DFT results

monoclinic zirconium(IV) oxide (P2₁/c), Fᵢ-Ca(Zr) pair, charge -3, atom: F with 2 Zr at 2.23 to 2.24 Å, 7 O at 2.38 to 2.75 Å and 1 Ca at 2.47 Å, part of the defect by r2SCAN -> F Bader charge q (ground state) -0.81 e
α-cristobalite SiO₂ (101) with silanol number αOH = 4.9 nm⁻² (single silanols), F atom (in F4H3N2W; bonded to W) of the adsorbed product of the step O-WF5* + N2H4 → O-WF4(NHNH2)* + HF (earlier: WF6 binds at O-H and loses F as HF), adsorbate coverage of 0.61 per nm² by r²SCAN on r²SCAN+rVV10 geometries (remark: the product may have lower forms) -> ground-state QTAIM charge of F -0.61 e